First-principles data

When Ta$_{54}$C in P4/mmm (ISPIN = 1) is calculated with r²SCAN, the cell volume per atom is 17.8 Å^3/atom.

We ran r²SCAN on a (1 0 -1)-oriented surface of HoRuSi$_{2}$ in P2$_{1}$/m and found that its surface formation energy is 1.78 J/m².

When beta-GaS in P63/mmc is calculated with the single-layer tool (HSE06, on r2SCAN+D3's structure), the E$_{g}$ (HSE06, freestanding monolayer) is 3.27 eV.

We ran r²SCAN on a (2 1 0)-oriented surface of TiMnSi$_{2}$ in Pbam and found that its surface formation energy is 2.04 J/m².

When a (0 0 1)-oriented surface of YPt$_{3}$Ge in P4mm is calculated with r2SCAN+rVV10, the surface formation energy is 1.48 J/m².

When InTe$_{7}$S$_{16}$ in R-3m is calculated with HSE06+D3, the net spin moment is 0.00 μB per atom.

We ran r2SCAN+rVV10 on AlTeI in Pnma and found that its G-modulus is 11 GPa and its Young's modulus (Y) is 28 GPa.

We ran the RPA on parting layers (on PBEsol's orbitals, with r2SCAN+rVV10's spacing and relaxation) on Sr(PF$_{6}$)$_{2}$ in P-4m2 and found that its ACFDT-RPA exfoliation energy E$_{exf}$ is 5.1 meV/Å².

We ran HSE06 with spin-orbit coupling on Sr$_{5}$Bi$_{3}$N in I4/mcm and found that its relative weight of the Rashba component in the HSE06 conduction-band-edge spin texture is 0.00 %, its ΔE$_{valley}$ (VBM, HSE06) is 0.000 meV and its HSE06+SOC band gap indirectness (E$_{dir}$ − E$_{g}$) is 0.05 eV.

We ran r²SCAN on Co$_{16}$ZnSi$_{15}$ in Fm-3m and found that its compression modulus is 235 GPa.

When Ti2NbC3 in Pnma is calculated with r²SCAN, the compression modulus is 281 GPa.

When Sr$_{3}$LaV$_{3}$O$_{10}$ in P4/mmm is calculated with r²SCAN, the G-modulus is 91 GPa and the Young's modulus (Y) is 231 GPa.

We ran RPA, on RPBE's structures on a (10-11)-oriented surface of BaAg$_{3}$Cd$_{2}$ in P6/mmm (remark: relaxed again to a volume 9% larger than its try's) and found that its CO adsorption energy E$_{ads}$ calculated within the random-phase approximation (RPA) is -0.16 eV.

We ran r2SCAN+U on MgNiMn3O8 in P63mc and found that its G-modulus is 72 GPa and its Young's modulus (Y) is 188 GPa.

When a neutral O vacancy in CuB2O4 in I-42d (O-rich) is calculated with r²SCAN, the formation energy E$_{f}$ is 3.82 eV.

We ran r²SCAN on YRh$_{3}$As$_{2}$ in C2/m and found that its compression modulus is 170 GPa.